Computed values

At the r2SCAN level, a Zn atom (bonded to 4 O at 1.93 to 2.11 Å) in low-density a-InGaZnO4 (ρ = 5.53 g/cm³) (pristine, quenched model 6) (remark: such values missed their lab check; a learned potential made the glass) shows a ⁶⁷Zn quadrupolar coupling constant C_Q of 25.8 MHz and a quadrupolar asymmetry parameter ηQ of 0.62.